Computed values

Within r2SCAN, Ca2 F18 Mn7 [P$\bar{1}$] is found to have a net spin moment of 0.2 Bohr magnetons per atom.
Within PBE, K2Ge2PSb [P3m1] is found to have a softest optical mode frequency at q = 0 (negative if unstable) of 37.62 1/cm.
As1 Ga2 P1 [Cm] (+1.5% uniaxial strain parallel to [100]) was studied in PBEsol, where its largest P–ligand distance in the first coordination shell equals 2.400 angstrom and its mean ε$_{trans}$ equals -0.353 %.
MgAlCH [P4/mmm] (-0.75% uniaxial strain parallel to [110]) was studied in PBEsol, where its V/N equals 10 Å³/atom.
Co2 Mn3 Pt5 [P2/m] ([001], [010] shear strain component = +2.25%) was studied in PBE, where its average nearest-neighbor distance equals 2.657 angstrom, its distance from platinum to the closest atom in its first coordination shell equals 2.653 angstrom and its largest Pt–ligand distance in the first coordination shell equals 2.905 angstrom.
Within RPBE, Cl2 K1 Tl1 [P$\bar{3}$m1] is found to have a bulk elastic modulus of 15 GPa.
Cd2 Mg1 O4 Zn1 [Pm] was studied in MACE-MPA-0 (machine-learned potential), where its V/N equals 14 Å³/atom.
Mo2 N5 Si2 V1 [R3m] (-0.75% uniaxial strain parallel to [0001]) was studied in PBEsol, where its mean ε$_{trans}$ equals 0.131 %.